Crystal; Space group; Case; experiment; Functional; Remark; Result
BaH2CdO2Cl2; P3m1, No. 156; -; -; DFT (PBEsol); -; εs 11
VCr2Rh9; P-3m1, No. 164; -; -; DFT (PBEsol); -; K0 277 GPa
Hf2CAs; P6_3/mmc, No. 194; -; -; HISS; -; N(E) within ~0.2 eV of EF 0.334 states/eV per atom
Sr2GeO4; P2_1/m, No. 11; external pressure of 4 GPa; -; DFT (r2SCAN); -; V/N 15 Å^3/atom
HgCdZn6Se8; P-42m, No. 111; -; -; DFT (PBEsol); -; minimum optical phonon frequency ω_min at the Γ point (imaginary modes negative) 35.93 1/cm
TaNbVW; F-43m, No. 216; -; -; hybrid DFT (HSE06); without LO-TO splitting; highest phonon wavenumber at q = 0 (without LO–TO splitting) 247 1/cm
Au3Pd; Pmm2, No. 25; -; -; DFT (r2SCAN); -; V/N 17 Å^3/atom
Pd3Au; I4/mmm; at 4 GPa; -; DFT (PBEsol); without LO-TO splitting; highest phonon wavenumber at q = 0 (without LO–TO splitting) 222 1/cm
Ba2CN2BrCl; Cm, No. 8; -; -; DFT (LDA); doubtful; harmonic mean of the directional hole effective masses 2.250 m₀
KNaZn2As2; P-3m1; on the lattice of KNaZn2P2; -; DFT (PBEsol); -; calculated smallest direct gap 0.688 eV
SrCu3Ag2; Imm2, No. 44; -; -; PBEsol+D3(BJ); -; formation enthalpy 0.1 eV per atom
BeCu2GeTe4; I-42m, No. 121; -; -; DFT (PBEsol); -; formation enthalpy -0.1 eV per atom
RbMgBi; P4/nmm; -2.25% biaxial strain in the (110) plane; -; DFT (r2SCAN); -; V/N 35 Å^3/atom
CuYCl4; I-4, No. 82; -; -; DFT (r2SCAN); -; formation enthalpy -1.8 eV per atom
In4S3; R-3m; -; -; hybrid DFT (HSE06); -; V/N 24 Å^3/atom
AlVO4; P2/c; at 3 GPa; -; DFT (r2SCAN); without LO-TO splitting; highest phonon wavenumber at q = 0 (without LO–TO splitting) 869 1/cm
NaIrF6; R-3; -1.5% uniaxial strain along [1-100]; -; DFT (r2SCAN); "doubtful: the cells may be in different spin or electronic states, so their differences needn't come from the stated change; without LO-TO splitting"; highest phonon wavenumber at q = 0 (without LO–TO splitting) 670 1/cm
Cu2SnBr6; R-3, No. 148; -; -; DFT (LDA); -; "elastic stiffness coefficient c33 27.87 GPa; elastic stiffness coefficient c44 5.76 GPa; isotropic Poisson ratio (VRH) 0.303"
Cs2K2SSe; R3m, No. 160; -; -; DFT (r2SCAN); -; "calculated density 2.966 g cm⁻³; nearest-neighbor distance averaged over all atoms 3.414 Å; average distance between Cs and its 4 nearest neighbours 3.459 Å; average distance between K and its 4 nearest neighbours 3.459 Å"
Nb3Te2; I4/mmm, No. 139; ε_biax = +1% in the (001) plane; -; r2SCAN+rVV10; -; N(E) within ~0.2 eV of EF 0.488 states/eV per atom
Ba2Cu3; R-3m; -; -; MACE-MPA-0 (machine-learned potential); -; "elastic stiffness coefficient c44 17.36 GPa; isotropic Poisson ratio (VRH) 0.285; vL (polycrystal) 2.895 km s⁻¹; shear sound speed (polycrystalline) 1.587 km s⁻¹; Debye temperature (elastic) 170.3 K"
AgScO2; R-3m, No. 166; -; -; PET-OMat-S (machine-learned potential); without LO-TO splitting; highest phonon wavenumber at q = 0 (without LO–TO splitting) 536 1/cm
ScAl2N3; P-6m2, No. 187; -1.5% uniaxial strain parallel to [1-100]; -; DFT (r2SCAN); -; "E_strain 1.347 meV per atom; axial stress under uniaxial loading (tensile positive) -2.446 GPa"
WO2Cl2; Pmc2_1, No. 26; ε_biax = -2% in the (100) plane; unstrained WO2Cl2 (phase not stated): density 4.67 g/cm³; r2SCAN+rVV10; -; "cell length a 8.021 Å; lattice parameter b 3.788 Å; c 7.472 Å; calculated density 4.195 g cm⁻³; nearest-neighbor distance averaged over all atoms 1.978 Å; shortest center-to-vertex distance in the W coordination polyhedron 1.754 Å"
TiGaAs; P4/nmm, No. 129; -; -; DFT (r2SCAN); -; formation enthalpy -0.6 eV per atom
HfSc3Co2; Fmm2, No. 42; -; -; DFT (r2SCAN); -; "N(E) within ~0.4 eV of EF 1.041 states/eV per atom; frequency of the highest optical mode at Γ in the computed cell 248.5 1/cm; energy relative to the composition-weighted average of Sc2Co and Hf2Co in their I4/mcm forms 20.28 meV per atom"
Mg4Se3Te; R3m, No. 160; -; -; DFT (PBEsol); -; V/N 28 Å^3/atom
YNbN2; P63/mmc; +3% biaxial strain in the (0001) plane; -; PET-OMAD-S (machine-learned potential); -; V/N 12 Å^3/atom
SrPdF6; R-3m, No. 166; -; -; DFT (r2SCAN); -; εs 9
NiAs-type VP; -; initially NiAs-type; -; DFT (r2SCAN); -; electron-phonon resistivity at 300 K 29 uOhm cm
CuGe2As3; Cc, No. 9; constrained to the CuSn2As3 lattice; -; DFT (r2SCAN); -; minimum optical phonon frequency ω_min at the Γ point (imaginary modes negative) 65.09 1/cm
Sc2InGa2N5; C2/m, No. 12; -; -; DFT (r2SCAN); -; V/N 11 Å^3/atom